First-principles data

Q: What does r²SCAN give for MgHfCuIn (P4mm)?
A: The DOS(E$_F$) (with SOC) is 0.58 per eV per atom.

Task: estimate the r²SCAN result for Hg$_4$CdF$_{12}$ (I4/mmm, tetragonal).
Answer: DOS(E$_F$) (with SOC) 0.31 per eV per atom

Task: estimate the r²SCAN result for Ca$_2$AuZn$_4$Si$_3$ (P-4m2, tetragonal).
Answer: DOS(E$_F$) (with SOC) 0.23 per eV per atom

Q: What does r²SCAN give for CaPd$_4$GaSn$_2$ (R-3m, rhombohedral)?
A: The DOS(E$_F$) (with SOC) is 0.38 per eV per atom.

Task: estimate the r²SCAN+rVV10 result for Sc$_2$SI$_2$ (R-3m, rhombohedral).
Answer: DOS(E$_F$) (with SOC) 0.28 per eV per atom

Q: What does r²SCAN give for RhPtAuIn (Pmmm, orthorhombic)?
A: The DOS(E$_F$) (with SOC) is 0.79 per eV per atom.

Task: estimate the r²SCAN result for Ba$_2$AuSi (Cmcm, orthorhombic).
Answer: DOS(E$_F$) (with SOC) 0.60 per eV per atom

Q: What does r²SCAN give for Y$_7$Au$_2$S$_2$ (Imm2, orthorhombic)?
A: The DOS(E$_F$) (with SOC) is 0.52 per eV per atom.

Q: What does r²SCAN give for Ta$_4$SnGeC$_2$ (P-6m2, hexagonal)?
A: The DOS(E$_F$) (with SOC) is 0.28 per eV per atom.

Task: estimate the r²SCAN result for NbPt$_{12}$Al$_3$ (P4/mmm, tetragonal).
Answer: DOS(E$_F$) (with SOC) 0.43 per eV per atom and atomization energy per atom with SOC 5.64 eV atom⁻¹

Task: estimate the r²SCAN result for NiAu2Sn4 (R-3m).
Answer: DOS(E$_F$) (with SOC) 0.44 per eV per atom

Task: estimate the r²SCAN+rVV10 result for Cs$_3$PbU$_3$Se$_8$ (R-3m, rhombohedral).
Answer: DOS(E$_F$) (with SOC) 0.31 per eV per atom